[DFT-r2SCAN] Cu₂Al₃ [C2/m, no. 12], (010)-oriented surface, 8.7 Å film (remark: doubtful: it includes the strain energy of another functional's geometry): surface energy γ = 1.2 J/m²